Crystal  Space group  Case  Method  Mean outward displacement of first-shell atoms from the defect site [angstrom]  Maximum host-atom displacement [angstrom]
rhombohedral HfN5Ti4  R-3m, No. 166  neutral Hf vacancy, 40-atom cell  r2SCAN  0.062  0.088